Simulation summary

Formula  Symmetry  Theory  Bandgap (r2SCAN, SOC included) [eV]
potassium sodium beryllium fluoride K3NaBe2F8  P-3m1  r2SCAN+SOC  7.94
C3H5F6FeN4O3P  P-1  r2SCAN+SOC  2.31
CsRbSiTeSeS  C2/m  r2SCAN+SOC  2.35
rubidium silver zirconium selenide RbAg3ZrSe4  P-43m  r2SCAN+SOC  1.49
sodium copper scandium chloride NaCuScCl5  C2/c  r2SCAN+SOC  1.67
BaZnOTe  Cmcm  r2SCAN+SOC  1.79
strontium phosphide SrP  P-62m  r2SCAN+SOC  0.74
HgCdS2  R3m  r2SCAN+SOC  0.51